Computed values

r2SCAN predicts that Sc2 Te1 in I4/mmm (+3% (001) biaxial strain, out-of-plane dimension fixed) (remark: without LO-TO splitting) has a highest-frequency Γ mode without LO–TO splitting of 264 1/cm.
PET-MAD-S 1.6+D3(BJ) (machine-learned potential) predicts that Al4 N3 P1 in Pm (remark: without LO-TO splitting) has a highest-frequency Γ mode without LO–TO splitting of 742 1/cm.
rVV10+U gives Al2 Li2 S1 Se3 in C2 (remark: without LO-TO splitting) a highest-frequency Γ mode without LO–TO splitting of 396 1/cm.
MACE-MPA-0 (machine-learned potential) gives Ge1 In2 Sn1 Te4 in P2/m (remark: without LO-TO splitting) a highest-frequency Γ mode without LO–TO splitting of 123 1/cm.